Calculated properties

| compound | case | method | distance from the Cu atom to its nearest neighbour, C (charge -2) [Å] | displacement of the Cu atom from the lattice site (charge -2) [Å] | distance from the Cu atom to its nearest neighbour, C (charge -3) [Å] | displacement of the Cu atom from the lattice site (charge -3) [Å] |
|---|---|---|---|---|---|---|
| 4H-SiC | point defect Cu$_\text{Si}$, Wyckoff 2b site, 4-fold coordinated by C, mean neighbour distance 1.89 Å | HSE06 | 2.01 | 0.01 | 2.04 | 0.01 |